DFT results

crystal, space group, theory, calculated band gap [eV]
Ca2Ni3, P-3m1, hybrid DFT (HSE06), 0.0
Cs2AgCoCl6, P-3m1, hybrid DFT (HSE06), 2.4